Calculated properties

According to r2SCAN+rVV10, the etch step (*Si)(*SiH)2SiF + HF(g) + HF(g) → (*Si)(*SiH)SiF2 + *SiH2 + HF(g) (HF breaking the Si-Si chain bond, with a second HF as the proton's relay) on Si(110) with a monolayer of H (one on each outermost Si atom) (1.25 nm² cell) has a change Δp in the outward component of the cell's electric dipole moment from the starting surface to the activated complex of -0.15 e Å and a shift in the out-of-plane dipole per cell relative to the pre-step surface (positive toward vacuum, after reaction and loss of any volatile product) of -0.05 e Å.
According to r2SCAN+rVV10, the etch step (*Ge)2GeF2 + HF(g) + H2O(g) → (*Ge)GeF3 + *GeH + H2O(g) (HF breaking the Ge-Ge back bond, with H2O as the proton's relay; once the site has reacted with 1 HF) on Ge(100)-(2×1), with one H on each dimer atom (1.28 nm² cell) has a change Δp in the outward component of the cell's electric dipole moment from the starting surface to the activated complex of 0.35 e Å, a Hirshfeld charge of the reacting F in the TS of -0.23 e, a Hirshfeld charge of the reacting O in the TS of -0.10 e and a shift in the out-of-plane dipole per cell relative to the pre-step surface (positive toward vacuum, after reaction and loss of any volatile product) of -0.13 e Å.
According to r2SCAN+rVV10, the reaction O-H* + SiMe3(NHSiMe3) → O-SiMe2(NHSiMe3)* + CH4 (first ligand exchange) on a-SiO2 slab with a surface OH concentration of 4.1 per nm² (1.45 nm² cell) (remark: one patch of a glass that a learned potential made) has a difference in surface-normal dipole per cell, reacted surface without any gaseous product minus the step's starting surface (positive towards the vacuum) of 0.24 e Å.
At the r2SCAN+rVV10 level, the etch step (*Ge)2(*GeF)SiF + H(g) → (*Ge)(*GeF)SiHF + *Ge• (H• breaking the Si-Ge back bond, from the Si side) on Si0.5Ge0.5(100)-(2×1), with one F on each dimer atom (at a site with one Si that starts bonded to F at 1.59, Ge at 2.38, Ge at 2.38 and Ge at 2.46 Å, whose 2.38 Å bond breaks, 1.22 nm² cell) (remark: one random arrangement of the alloy) shows a dipole change Δμ per cell along the outward surface normal (adsorbed-product state minus starting surface) of 0.12 e Å.
According to r2SCAN+rVV10, a neutral Al atom on Si's site in H:Si(110) surface (1.25 nm² cell) has a change in the cell's outward dipole (with Al in the top atomic layer, from the slab with Al in the sixth atomic layer) of -0.40 e Å, a change in the cell's outward dipole (with Al in the second atomic layer, from the slab with Al in the sixth atomic layer) of -0.27 e Å, a change in the cell's outward dipole (with Al in the third atomic layer, from the slab with Al in the sixth atomic layer) of -0.21 e Å, a change in the cell's outward dipole (with Al in the fourth atomic layer, from the slab with Al in the sixth atomic layer) of -0.13 e Å and a change in the cell's outward dipole (with Al in the top atomic layer, without that site's H, from the slab with Al in the sixth atomic layer) of 0.00 e Å.
At the r2SCAN+rVV10 level, the etch step *Ga + *NH2 + HCl(g) → *Ga-Cl + NH3(g) (HCl turning NH2 into NH3; once the site has reacted with 2 HCl) on clean (10-10) facet of GaN (0.99 nm² cell) shows a shift in the out-of-plane dipole per cell relative to the pre-step surface (positive toward vacuum, after reaction and loss of any volatile product) of -0.21 e Å.
According to r2SCAN+rVV10, the reaction InCl(g) → InCl* (adsorption of a growth species) on H-terminated InP(001)-(2×2) (one H on each dimer, 1.39 nm² cell) has a change in the cell's outward dipole (with the molecule adsorbed, from the slab before adsorption) of 0.12 e Å.
At the r2SCAN+rVV10 level, the etch step F2(g) → F (on 1 S) + F (on 3 Mo) (F2 breaking its F-F bond) on monolayer MoS2, with one top S in 16 missing (1.40 nm² cell) shows a dipole change Δμ per cell along the outward surface normal (adsorbed-product state minus starting surface) of -0.43 e Å.
According to r2SCAN+rVV10, the etch step (*NH)2(*O)Si(OH) + H2O(g) → (*NH)(*O)Si(OH)2 + *NH2 (H2O breaking the Si-N back bond) on amorphous Si2N2O with 1.7 NH2, 3.4 OH and 3.4 NH per nm² (at the Si that starts bonded to O at 1.62, O at 1.66, N at 1.70 and N at 1.73 Å, whose 1.73 Å bond breaks, 1.18 nm² cell) (remark: its edge-sharing tetrahedra may be unusually reactive; one patch of a glass that a learned potential made; one site of one small amorphous model; the surface is metastable, as it has a lower form) has a dipole change Δμ per cell along the outward surface normal (adsorbed-product state minus starting surface) of -0.05 e Å.
At the r2SCAN+rVV10 level, the etch step *ZrF4 + HCl(g) → *ZrF4-Cl + H (on 1 O) (HCl splitting its H-Cl bond) on fluorinated monoclinic ZrO2(-111), with 18.0 F per nm² (at a site with one Zr that starts bonded to O at 1.97, O at 1.99, O at 2.24, F at 2.02, F at 2.07, F at 2.16 and F at 2.36 Å, 1.33 nm² cell) (remark: the saddle may be that of another motion; the surface is metastable, as it has a lower form) shows a change Δp in the outward component of the cell's electric dipole moment from the starting surface to the activated complex of -0.07 e Å.
At the r2SCAN+rVV10 level, a neutral Pb atom on Si's site in 2×1-reconstructed silicon (001) surface passivated with hydrogen (2.36 nm² cell) shows a change in the cell's outward dipole (with Pb in the sixth atomic layer, from the slab with Pb in the ninth atomic layer) of 0.00 e Å.
According to r2SCAN+rVV10, the reaction SiH3(g) + H* → SiH4(g) (abstraction by a radical) at a surface C atom on H-covered 4H-SiC(000-1) (0.98 nm² cell) has a change in outward electric dipole moment per cell on forming the activated complex from the unreacted surface of -0.16 e Å and a difference in surface-normal dipole per cell, reacted surface without any gaseous product minus the step's starting surface (positive towards the vacuum) of -0.05 e Å.